formula	system	method	remark	isotropic component of the ⁹¹Zr hyperfine tensor [MHz]
baddeleyite (zirconia)	(V_O–Ge_Zr) defect complex, charge -1, spin 1/2, on the O site with 3 Zr at a mean 2.09 Å, about C1 symmetry, nucleus: Zr with 6 O at 2.04 to 2.28 Å, 2.89 Å from the atom with the most spin	DFT-HSE06	the isotropic part is numerically unsure by about 3 MHz; the isotropic part lacks core polarization	-22.9